DFT results

According to HSE, N substituting for As (site 2 of 2) in In4P2AsSb in Amm2 (1 in 4) has a calculated energy gap between occupied and unoccupied states of 0.118 eV.
At the WC level, aluminum on the tin site (Al_Sn) (next to 4 S and 2 Te) in Sn3PtS6Te2 in Cm (1 of 12 replaced) shows a calculated energy gap between occupied and unoccupied states of 0.000 eV.
At the GGA-PBEsol level, Si substituting for O in delafossite YCuO2 in R-3m (3.12% Si) shows a calculated energy gap between occupied and unoccupied states of 0.683 eV.
At the r²SCAN level, silicon on the sulfur site (Si_S) in kesterite-type copper zinc tin sulfide (1 of 16 replaced) shows a calculated energy gap between occupied and unoccupied states of 0.000 eV.